Si dangling bond (two C, one N back bonds) with the Si exchanged for Al, near the nitrided SiO₂–4H-SiC(11-20) interface, interface 2, depth 0.7 Å on the 4H-SiC side; HISS (remark: one site in one model; a hybrid's energy for a metal is a doubtful reference; not checked against measurements); passivation reaction energy (negative if exothermic) exchanging atoms with fcc Al and Si (Fermi level at mid-gap of 4H-SiC): -1.20 eV
Si dangling bond (backed by two Si and one O) with Al in place of the Si near the interface of HfO2/SiO2 on Si(001), 0.5 Å from the bottom SiO₂/Si(001) interface (interface 4), on the Si side; r²SCAN (remark: one site in one model; not checked against measurements); passivation reaction energy (negative if exothermic) exchanging atoms with fcc Al and Si (Fermi level at mid-gap of Si): -0.65 eV